Within PBEsol, the (0001) surface of dhcp aluminium (t_film = 7.1 Å) is found to have an average nearest-neighbor distance of 2.824 Å, a film thickness (nucleus to nucleus) of 4.703 Å and a shortest interatomic distance of 2.824 Å. Within PBE, the (100) surface of CrGeTe₂ (No. 58) (t_film = 13.6 Å) is found to have an average nearest-neighbor distance of 2.808 Å, a film thickness (nucleus to nucleus) of 12.97 Å and a shortest interatomic distance of 2.724 Å. Within rev-vdW-DF2, a nanosheet of PbBrI (No. 160) (3 layers thick) is found to have an average nearest-neighbor distance of 3.127 Å, a geometric thickness (center to center of the outermost atoms) of 17.02 Å and an average spacing between adjacent layers of 6.716 Å. A sheet of Nb2Te3S was studied in r2SCAN, where its average nearest-neighbor distance equals 2.618 Å, its geometric thickness (center to center of the outermost atoms) equals 3.989 Å, its lattice parameter a equals 7.215 Å, its unit cell dimension b equals 12.56 Å and its avg. NN distance (Nb) equals 2.439 Å. The (10-10) surface of WZ indium monophosphide (t_film = 14.6 Å) was studied in PBE, where its average nearest-neighbor distance equals 2.547 Å, its film thickness (nucleus to nucleus) equals 12.67 Å and its shortest interatomic distance equals 2.471 Å. The (001) surface of Pd-Au compound PdAu₂ (No. 139) (t_film = 12.1 Å) was studied in PBE, where its average nearest-neighbor distance equals 2.829 Å, its film thickness (nucleus to nucleus) equals 9.755 Å and its shortest interatomic distance equals 2.825 Å. The (11-20) surface of ordered Hf₀.₅Zr₀.₅ (No. 187) (t_film = 9.5 Å) was studied in PBEsol, where its average nearest-neighbor distance equals 3.004 Å, its film thickness (nucleus to nucleus) equals 7.697 Å and its shortest interatomic distance equals 2.969 Å. Within PBEsol, the (010) surface of CoNiGeSi (Pmn21) (5.3 Å film) is found to have an average nearest-neighbor distance of 2.322 Å, a film thickness (nucleus to nucleus) of 4.565 Å and a shortest interatomic distance of 2.288 Å. A nanosheet of 6R-tantalum(IV) selenide (2 layers thick) was studied in PBE+D3(BJ), where its average nearest-neighbor distance equals 2.597 Å, its geometric thickness (center to center of the outermost atoms) equals 9.546 Å and its average spacing between adjacent layers equals 6.195 Å. The (100) surface of Hg2In (I4/mmm) (5.5 Å film) was studied in PBEsol, where its average nearest-neighbor distance equals 3.121 Å, its film thickness (nucleus to nucleus) equals 4.013 Å and its shortest interatomic distance equals 3.103 Å. Within PBEsol, the (11-20) surface of Ti2CN (R-3m) (6.0 Å film) is found to have an average nearest-neighbor distance of 2.000 Å, a film thickness (nucleus to nucleus) of 4.552 Å and a shortest interatomic distance of 1.968 Å. Within PBEsol, the (11-20) surface of ordered Mg₀.₅Zn₀.₅O (No. 156) (t_film = 4.9 Å) is found to have an average nearest-neighbor distance of 1.906 Å, a film thickness (nucleus to nucleus) of 3.296 Å and a shortest interatomic distance of 1.866 Å.